Nb2IrS6 (C2/m), sheet, 1 layer | rMS-RPBEl (remark: doubtful: it includes the strain energy of another functional's geometry) | formation energy from the elements -0.72 eV per atom
Ba2MnSi3 (Fmmm) | hybrid DFT (HSE06) | formation energy from the elements -0.37 eV per atom
BaSr8Ca4 (I4/m) | DFT-PBEsol | formation energy from the elements 0.02 eV per atom
Y2ZrAs3 (I4/mmm) | mBEEF (remark: doubtful: it includes the strain energy of another functional's geometry) | formation energy from the elements -1.52 eV per atom
La2YNi (P4mm) | SOGGA (remark: doubtful: it includes the strain energy of another functional's geometry) | formation energy from the elements -0.07 eV per atom
Rb2PbSn2Se4 (C2/m) | hybrid DFT (HSE06) | formation energy from the elements -0.77 eV per atom
MgTiN2 (R-3m) | DFT (LDA) (remark: doubtful: it includes the strain energy of another functional's geometry) | formation energy from the elements -1.71 eV per atom
MnFe2Co3 (P4/mmm) | hybrid DFT (HSE06) (remark: doubtful: it includes the strain energy of another functional's geometry) | formation energy from the elements -0.33 eV per atom
MnNi4Si4Ge2 (C2) | MACE-MPA-0 (machine-learned potential) | formation energy from the elements -0.22 eV per atom
NbRhNi2 (Pmmn) | DFT (r2SCAN) | formation energy from the elements -0.38 eV per atom
Rh3Ga2Al2 (R-3m) | GAM (remark: doubtful: it includes the strain energy of another functional's geometry) | formation energy from the elements -0.72 eV per atom
TaNb3Ir5 (Imm2) | DFT (r2SCAN) | formation energy from the elements -0.58 eV per atom